Computed values

amorphous SiO2 with a surface OH density of 4.1 nm⁻², C atom (in C12H33HfN4; bonded to 2 H, N and C; C-N 1.46 Å, C-C 1.53 Å; one of 3 alike) of reacted Hf(NEtMe)4 (turned into C12H33HfN4 (with H from the slab, on O)), adsorption density 0.69 nm⁻² by r2SCAN ΔSCF on r2SCAN+rVV10 geometries (remark: its lab check passed, but had no case like this; one small patch, and a learned potential made the glass; the surface is metastable, as it has a lower form; other products may be lower) → C 1s XPS peak position on a binding-energy scale zeroed at the adsorbate-free surface's vacuum level and calibrated with one measured line 290.20 eV